DFT results

[PET-OMat-S (machine-learned potential)] LiNa4I5 (space group Immm, no. 71): heat of formation = -1.35 eV atom⁻¹
[HISS] Ni2Al (space group Cmc21), at 10 GPa: D(E) averaged from about 0.2 eV below to about 0.2 eV above EF = 0.314 states/eV per atom
[PET-MAD-S 1.6 (machine-learned potential)] ZnCs2F4 (space group I4/mmm, no. 139) (remark: without LO-TO splitting): ω_max(Γ) = 386 cm-1
[HISS+SOC] RaS (space group Fm-3m): calculated direct band gap = 3.452 eV
[DFT (r2SCAN)] BiRhCl6 (space group C2) (remark: doubtful: it includes the strain energy of another functional's geometry): heat of formation = -0.97 eV atom⁻¹
[rVV10] AsSeCl (space group P3m1, no. 156), -1.5% isotropic strain within the (0001) plane: mean atomic volume = 24.2 A^3/atom
[rev-vdW-DF2] HfTe (space group I41md, no. 109), +6.75% [110]/[001] shear strain: calculated E_gap = 0.00 eV
[DFT (PBEsol)] ZnHgMg2S4 (space group R3m, no. 160) (remark: without LO-TO splitting): ω_max(Γ) = 391 cm-1
[PBEsol+D3(BJ)] Zn2Be2STe3 (space group Pmm2, no. 25): hole effective mass (harmonic mean over directions) = 0.284 m_e
[SCAN+rVV10] Pd2SO (space group Fmmm, no. 69): D(E) averaged from about 0.4 eV below to about 0.4 eV above EF = 0.211 states/eV per atom
[vdW-DF-cx] IrLaH6 (space group R-3m, no. 166), -1.2% isotropic strain within the (11-20) plane: ΔE vs. the undeformed cell = 1.325 meV/atom, ⟨σ∥⟩ (tension positive) = -1.968 GPa
[r2SCAN+SOC] SnMoW6 (space group Pm-3, no. 200): D(E) averaged from about 0.2 eV below to about 0.2 eV above EF = 0.534 states/eV per atom
[HISS] Zr3BN (space group R-3, no. 148), with the lattice vectors of Zr3CN: D(E) averaged from about 0.2 eV below to about 0.2 eV above EF = 0.480 states/eV per atom
[r2SCAN+SOC] TaAu5 (space group P4/mmm): D(E) averaged from about 0.2 eV below to about 0.2 eV above EF = 0.430 states/eV per atom
[hybrid DFT (HSE06)] MgCdZnS3 (space group Cm): conduction-band effective mass = 0.22 m_e
[DFT (PBEsol)] InHgCuTe2S (space group P1, no. 1): VRH shear modulus G = 19.03 GPa, Hill-averaged Young's modulus = 50.95 GPa, highest Γ-point phonon frequency of the simulation cell = 297.8 cm-1, formation energy referenced to the Cm phases of CuHgInTe3 and CuHgInS3 = 15.87 meV/atom, Poisson's ratio (Voigt–Reuss–Hill average) = 0.339, polycrystalline longitudinal sound velocity = 3.437 km s⁻¹